Compound  Space group  Method  Result
Cu2MgO4  I41/amd  r²SCAN shifted to the HSE06 gap  n(E ⊥ c) at 589 nm 2.63; real part of the refractive index for E ∥ c at 589 nm 1.82
Mn3Cr3Ti2O16  P1  r²SCAN+U shifted to the HSE06 gap  refractive index at 589 nm at 22° to the c axis 2.53; real part of the refractive index at 589 nm with the electric field 52° off the b axis 2.74; index of refraction at 25° to the a-axis for a wavelength of 589 nm 3.01